| Compound | Case | Functional | Remark | min. d(F–Hf), adsorbate F to surface Hf [Å] | Shortest donor-H-to-acceptor distance in O-H···F hydrogen bonds from the surface [Å] | Largest-magnitude change in Xe-F bond length on adsorption (signed) [Å] |
|---|---|---|---|---|---|---|
| XeF2 adsorbed on amorphous HfO2 with 6.7 OH per nm² | coverage 0.84 per nm², intact | r²SCAN+rVV10 | one small patch, and a learned potential made the glass; at best metastable, as a reacted form is lower in r2SCAN+rVV10 | 2.46 | 1.93 | 0.049 |